Computed values

* ZrNbMo (Imma, no. 74): r2SCAN free-carrier plasma energy without interband screening 4.57 eV, unscreened plasma energy (minimum over polarisation directions) 4.29 eV, position of the lowest plasmon resonance 10.26 eV, Q$_{LSP}$ (−ε′/ε″) at 633 nm 0.04, solar absorptance α$_s$ (opaque) 35 %, daylight transmittance of a 10 nm film 12 %
* Mg$_2$FeIr$_5$B$_2$ (P4/mbm, no. 127): r2SCAN formation enthalpy -0.49 eV atom⁻¹
* Mn2CrO4 (C2/c): r2SCAN+U compression modulus 171 GPa
* Mg6Pd5As (Immm): r2SCAN formation enthalpy -0.65 eV atom⁻¹
* C$_{12}$H$_8$BrF$_3$N$_2$O$_3$ (P-1, no. 2): r2SCAN+rVV10 hole effective mass at 24° from [10−1] 7.8 m0, hole effective mass at 13° from [1−11] 20 m0, hole effective mass m$_h$* at 17° from the b* axis 30 m0
* Ti$_4$Ni$_3$Ru (P4/mmm, no. 123): r2SCAN (remark: metallic, and in good metals electrons carry most of the heat) K/μ 3.57, longitudinal elastic wave velocity (v$_l$) 5.92 km s⁻¹, shear wave velocity 2.67 km s⁻¹, average sound velocity 3.01 km s⁻¹, Debye temperature T$_D$ 375 K, κ$_{ph}$,min 1.1 W/(m K)
* Ca$_2$LaZn$_4$Si$_4$ (Immm, no. 71): r2SCAN formation enthalpy -0.50 eV atom⁻¹
* BaPtSn (P2$_1$3, no. 198): r2SCAN volume per atom 30.5 Å3/atom